YMo₄N₅ in Pbcm (no spin) was studied in DFT-r2SCAN, where its formation energy equals -0.83 eV atom⁻¹.
InCr₂BS₆ in P-1 was studied in r²SCAN+rVV10, where its formation energy equals -0.78 eV atom⁻¹.
Within r²SCAN+rVV10, InC₂ in Immm is found to have a formation energy of 0.23 eV atom⁻¹.
Within DFT-r2SCAN, Fe₇Ir₂ in P-3m1 is found to have a formation energy of -0.14 eV atom⁻¹.
Ta₃Te in C2/m was studied in DFT-r2SCAN, where its formation energy equals -0.15 eV atom⁻¹.
Within DFT-r2SCAN, LiPbMnTa₂S₅ in P3m1 is found to have a formation energy of -1.16 eV atom⁻¹.
SnMoN in P4/nmm was studied in r²SCAN+rVV10, where its formation energy equals 0.11 eV atom⁻¹.
Within r²SCAN+rVV10, BaSnNbN₃ in P2₁/c is found to have a formation energy of -0.92 eV atom⁻¹.
MgCd₂As₂ in P4₂/nmc was studied in r²SCAN+rVV10, where its formation energy equals -0.33 eV atom⁻¹.
Mo3BN5 in P-1 was studied in DFT-r2SCAN, where its formation energy equals -0.59 eV atom⁻¹.
Within DFT-r2SCAN, ammonium copper trifluoride (NH₄CuF₃) in Pna2₁ is found to have a formation energy of -1.25 eV atom⁻¹.
Ag₃Sn₅Bi₂ in P4/mmm was studied in r²SCAN+rVV10, where its formation energy equals 0.15 eV atom⁻¹.
Ti₆IrCu in P2₁/m was studied in DFT-r2SCAN, where its formation energy equals -0.35 eV atom⁻¹.
CdGa₂SnSb₄ in I-4 was studied in r²SCAN+rVV10, where its formation energy equals -0.12 eV atom⁻¹.
Mn₂Si₃O₈ in P-4 was studied in DFT-r2SCAN, where its formation energy equals -2.66 eV atom⁻¹.
Within DFT-r2SCAN, Zr₃Cu₅ in C2 (no spin) is found to have a formation energy of -0.08 eV atom⁻¹.
NaBiReTcO₆ in R3 was studied in DFT-r2SCAN, where its formation energy equals -1.55 eV atom⁻¹.
PaPt₃ in Pm-3m was studied in DFT-r2SCAN, where its formation energy equals -0.92 eV atom⁻¹.
Within DFT-r2SCAN, SiO2 in I-42d is found to have a formation energy of -3.01 eV atom⁻¹. In experiments on SiO2 (phase not stated), the formation enthalpy is -910.9 kJ/mol (298.15 K, solid).
SrBiMnFeO₆ in R3 was studied in r²SCAN+U, where its formation energy equals -2.04 eV atom⁻¹.
Within r²SCAN+rVV10, NiBBi in P-1 is found to have a formation energy of -0.07 eV atom⁻¹.
SrCdAlF₇ in P2₁/c was studied in DFT-r2SCAN, where its formation energy equals -3.55 eV atom⁻¹.
Within DFT-r2SCAN, Pa2AsS in P4/mmm is found to have a formation energy of -1.44 eV atom⁻¹.
Mg3TiO5 in R-3m was studied in DFT-r2SCAN, where its formation energy equals -3.12 eV atom⁻¹.
CoPd5Pb2Bi2Se4 in Cm was studied in DFT-r2SCAN, where its formation energy equals -0.35 eV atom⁻¹.
ordered Bi₂Te₀.₅S₂.₅ in P2₁/m was studied in r²SCAN+rVV10, where its formation energy equals -0.41 eV atom⁻¹.
Within r²SCAN+rVV10, Mg4Si2O7(OH)2·H2O in Imm2 is found to have a formation energy of -2.45 eV atom⁻¹.
Within DFT-r2SCAN, YScF₆ in P2₁/m is found to have a formation energy of -4.34 eV atom⁻¹.
Within r²SCAN+rVV10, CoTiMoS₆ in R3m is found to have a formation energy of -0.94 eV atom⁻¹.
Nb₂SeS₂ in P2₁/c was studied in optB88-vdW, where its formation energy equals -1.16 eV atom⁻¹.
SrLaAlTiO6 in F-43m was studied in B3LYP, where its formation energy equals -3.51 eV atom⁻¹.
BaAlO₂(O₂) in C222₁ was studied in DFT-r2SCAN, where its formation energy equals -2.33 eV atom⁻¹.